crystal	symmetry	functional	mean atomic volume [Å³/atom]
InSbS4	C2/m, #12	DFT-PBEsol	22.7
Mg2AgZn3	R-3m	DFT (r2SCAN)	16.7